Computed values

Q: What does ωB97M-V/SMD//B3LYP-D4 give for the aqueous cleavage of the Si-N bond of Si(NHSiH3)3-NH2 (a cluster model of silicon nitride) by H2O2 (keeping its O-O bond) (3 additional explicit H₂O, etchant at 1 mol L⁻¹, associative reaction path) (remark: this method missed its lab check; ωB97M-V's Si-N barriers are far below those from measured etch rates)?
A: The gas-phase electronic contribution to the activation free energy at 25 °C is -38.8 kJ/mol, the solvation part of ΔG_act (continuum model, T = 25 °C) is 25.1 kJ/mol, the zero-point component ΔE_ZPE of the Gibbs activation energy at 25 °C is 11.7 kJ/mol, the thermal enthalpy contribution to the Gibbs free energy of activation at 25 °C is -2.1 kJ/mol and the entropic barrier −TΔS‡ at 25 °C is 58.1 kJ/mol.

Q: What does RPBE//rev-vdW-DF2 give for F atom transfer from adsorbed MoF₃ to the Si-terminated Mo₅Si₃(110) surface, leaving MoF₂* (remark: this method puts whole depositions too far uphill)?
A: The reaction energy with each species adsorbed separately is -0.53 eV.

Task: estimate the ωB97M-V//r2SCAN+rVV10 result for the reaction Mg* + F* + SiCl4(g) → MgCl* + SiFCl3(g) at a top Mg atom (originally bonded to 5 F) on MgF2(110) (1.58 nm² cell) (remark: not checked against measurements; a state may be metastable).
Answer: ligand uptake energy (negative = exothermic) 0.30 eV

Q: What does r²SCAN give for V_O near the SiO₂/GaN interface on the polar faces of GaN (5.8 Å deep in a-SiO₂ on Ga-face GaN (0001), interface 1, 2 Si neighbours) (remark: one site in one model; one charge is only metastable; includes a wider rearrangement of the stack; not converged with the cell's size; the same calculation in HSE06 missed its lab check)?
A: The Fermi level position above the GaN VBM where the stable charge state changes between +2 and +1 is 2.48 eV.

Q: What does rev-vdW-DF2 give for the splitting of adsorbed Ta(NH₃)I₂ into adsorbed Ta(NH₂)I₂ and one hydrogen adatom on the nitrogen-terminated (10-11) plane of epsilon-phase TaN (remark: this method missed its lab check; the barrier may be too low, as DFT didn't follow the whole path; the barrier may be far too high, as the path may not begin at the reactant's lowest pose)?
A: The barrier height from the adsorbed reactant to the transition state is 1.19 eV.

Task: estimate the r²SCAN result for antisite Si on the C sublattice neighboring F incorporated on the C sublattice in 4H-SiC (4H polytype, charge +3, C1 symmetry, atom: the defect's F, with 2 Si as neighbours) (remark: the structure may be metastable in r2SCAN).
Answer: Si-F-Si angle 116 °

Task: estimate the r²SCAN result for the fcc Rh(111) / C11b MoSi2(110) junction (listed from the bottom up, matched at 3:1 surface cells, strained by up to 1.6%, close-packed rows parallel) (remark: this method missed its lab check; an idealized interface; it has moments that may be an artifact).
Answer: work of adhesion of MoSi₂ on Rh 4.64 J/m²

Q: What does PBEsol ΔSCF on HSE06 geometries give for an O atom (bonded to 1 Si at 1.63 Å and 2 Hf at 2.02 to 2.35 Å; 3.3 Å from the defect's centre; at the interface) at an O vacancy (charge -1; spin moment 1 μB; 0.2 Å into the monoclinic HfO2 from the interface) in a stack of monoclinic HfO2(001) on amorphous SiO2 (remark: atoms' shifts narrowly missed their lab check; one small model of the interface; the mean of any spin-split line)?
A: The O 1s binding energy shift with respect to the average peak position within the monoclinic HfO₂ without the defect is 0.03 eV.

Q: What does r²SCAN give for one excess Na atom in hydrogenated a-SiN at 20 at.% H (charge state +1, averaged over the lowest-energy site in each cell) (remark: the glass is a bond-switching model; the guest binds to a flaw of the glass in some cells)?
A: The Bader partial charge of sodium is 0.89 e and the total magnetisation is 0 μ_B.

Q: What does HSE06-D3(BJ)//r2SCAN+rVV10 give for the reaction Ge2H6(g) → GeH3* + GeH3* (dissociative adsorption; GeH3 goes to the Ge atom and GeH3 to the Si atom) at the two atoms of one dimer (bare Ge and bare Si) on Ge(001)-(2×1):H surface, apart from the reacting sites (surface supercell of 2.56 nm²) (remark: not checked against measurements)?
A: The ΔE_ads before reaction (negative if bound) is -0.79 eV and the reaction energy relative to the separated reactants, product at the best site found is -2.56 eV.

Q: What does HSE06 give for Cu incorporated on the Ti sublattice in anatase (TiO₂) (spin-5/2 center with charge +2, near-Cs symmetry) (remark: a lower, rearranged state exists)?
A: The total copper spin population is 1.08 electrons, the total oxygen spin population is 4.04 electrons and the total titanium spin population is -0.12 electrons.

Q: What does HSE06 give for interstitial H in a stack of amorphous Al2O3 between TiN(001) electrodes with 5.2 more O per nm² (2.5 Å from the electrode's outer plane at interface 1, 8.6×10¹³ per cm²) (remark: one site in one model; only its sign was checked against measurements)?
A: The shift in electron barrier height (positive if the EWF increases) is -0.38 eV.

Task: estimate the a collision-limit estimate on CCSD(T)//PBE0-D3(BJ) result for the gas-phase reaction Ga(Me-amd) → Ga + Me-amd (Me-amd: N,N'-dimethylacetamidinato) (remark: not checked against measurements; the program warned about an electronic state).
Answer: maximum possible log10 k∞ at 200 °C, k∞ in s⁻¹ -24.9, maximum possible log10 k∞ at 300 °C, k∞ in s⁻¹ -17.7 and maximum possible log10 k∞ at 400 °C, k∞ in s⁻¹ -12.6

Task: estimate the rev-vdW-DF2 result for PH₃ adsorbate on RuAl(100), Al-terminated (remark: this method missed its lab check on binding energies).
Answer: harmonic free energy of adsorption at 10 Pa and 200 °C 0.47 eV, harmonic free energy of adsorption at 10 Pa and 300 °C 0.73 eV and harmonic free energy of adsorption at 10 Pa and 400 °C 0.98 eV

Q: What does ωB97X-D3(BJ) give for gaseous WO(OMe)⁻ (triplet, anion of: methoxooxotungsten) (remark: a ground state's spin is unsure)?
A: The Hirshfeld charge on W is -0.17 e, the Hirshfeld charge of the monatomic O ligand on the W center is -0.50 e, the Hirshfeld charge on the methoxy ligand is -0.33 e, the Hirshfeld spin on W is 2.04, the spin population (Hirshfeld) of the terminal oxygen attached to the central tungsten is -0.04 and the methoxido ligand spin population from Hirshfeld analysis is 0.00.

Q: What does B2GP-PLYP-D3(BJ)//ωB97X-D3(BJ) give for the gas-phase dissociative ionization e⁻ + RuCp(allyl)(CO) → RuCp(allyl) + CO⁺ + 2 e⁻ (remark: not checked against measurements)?
A: The thermochemical threshold at 0 K is 16.37 eV.

Task: estimate the rev-vdW-DF2//r2SCAN+rVV10 result for the reaction O-SiH2I* + H2O → O-SiH2(OH)* + HI (co-reactant's ligand exchange; following O-H* + SiH2I2 → O-SiH2I* + HI; the grafted Si is bonded to one O of the surface) on amorphous InGaZnO4 with 6.9 OH per nm² (1.16 nm² cell) (remark: not checked against measurements; one patch of a glass that a learned potential made).
Answer: ΔE_ads before reaction (negative if bound) -0.94 eV, overall reaction energy, from separated reactants to separated products -0.05 eV, E(separated products, best site found) − E(separated reactants) -0.45 eV, E_rxn with the gaseous product still adsorbed, relative to the separated reactants -0.51 eV and E_des (product) 0.45 eV

Task: estimate the ωB97X-D3(BJ) result for gaseous 2-C4F8⁻ (doublet, anion of: (E)-octafluoro-2-butene) (remark: the ion is twisted about the double bond).
Answer: zero-point vibrational energy 1.158 eV

Task: estimate the r2SCAN+rVV10 result for imidazole adsorbed on amorphous Si3N4 with 4.3 NH2 and 4.3 NH per nm² (coverage 0.86 per nm², intact) (remark: one small patch, and a learned potential made the glass; the surface is metastable, as it has a lower form).
Answer: shortest H···N hydrogen-bond distance in N-H···N, adsorbate as donor 2.04 Å, largest change in N–H bond distance upon adsorption 0.021 Å and largest change in C–N bond distance upon adsorption 0.012 Å

Task: estimate the HSE06 on r2SCAN geometries result for a Ga atom (neighbours O at 1.84, 1.89, 1.95 and 1.97 Å; H at 1.64 Å; nearest metal Ga at 2.94 Å; 1.64 Å from the defect) at interstitial H (charge -1; as H on metal; nearest metals Ga at 1.6 Å, In at 1.8 Å, Ga at 3.3 Å, In at 3.3 Å and In at 3.5 Å) in amorphous In-Ga mixed oxide with a molar In-to-Ga ratio of 1:1 (remark: such values missed their lab check; a learned potential made the glass; usually not the lowest form at this charge; includes a lasting rearrangement of the glass).
Answer: C_Q(⁷¹Ga) 24.5 MHz and η_Q 0.41

Q: What does r2SCAN ΔSCF give for a Hf atom (bonded to 5 O at 1.99 to 2.19 Å and 1 F at 2.02 Å; bonded to the added F; 3.6 Å into the monoclinic HfO2(010) from the electrode's outer plane) at interstitial F (2.6 Å into the monoclinic HfO2(010) from the electrode's outer plane) in a stack of monoclinic HfO2(010) between TiN(001) electrodes with 3.7 more O per nm² (remark: atoms' shifts narrowly missed their lab check; one small model of the interface; includes a wider rearrangement of the stack; the oxide's binding energies are probably too high)?
A: The Hf 4f XPS binding energy difference (solid vs. Fermi level minus gas-phase HfF₄ vs. vacuum level) is -8.78 eV.

Q: What does RPBE//rev-vdW-DF2 give for the reaction WI* → W* + I* on Si-terminated tetragonal WSi2(112) (remark: this method puts whole depositions too far uphill)?
A: The reaction energy with each species adsorbed separately is 1.04 eV.

Task: estimate the rev-vdW-DF2//r2SCAN+rVV10 result for the reaction SiMe3(NEt2) → SiMe3* + NEt2* (SiMe3(NEt2) = (diethylamino)trimethylsilane) on bare Ru(0001) (1.01 nm² cell) (remark: not checked against measurements).
Answer: energy of the adsorbed products relative to the separated reactants -1.83 eV

Q: What does RPBE give for a single Ru adatom at a B step (with a triangular microfacet) of Cu(111) (remark: the same calculation in r2SCAN+rVV10 missed its lab check on metal adatoms; the adatom is metastable, as it's lower once it enters or rearranges the surface)?
A: The adsorption energy of the adatom attached to the step from the lower terrace, free-atom reference (negative = bound) is -3.663 eV.